DFT results

1. tetragonal PtRu (P4/mmm): PET-OMAD-S (machine-learned potential) transverse speed of sound in a polycrystal 3.055 km/s, elastic Debye temperature 418.9 K
2. rhombohedral Al4AsSb3 (R3m): DFT-PBEsol transverse speed of sound in a polycrystal 2.723 km/s, elastic Debye temperature 298.7 K
3. cubic Rb3KCs4Te4 (P-43m): DFT-PBEsol transverse speed of sound in a polycrystal 1.151 km/s, elastic Debye temperature 102.4 K
4. orthorhombic In2Ti3Hf3 (C222): DFT-PBEsol transverse speed of sound in a polycrystal 2.515 km/s, elastic Debye temperature 310.5 K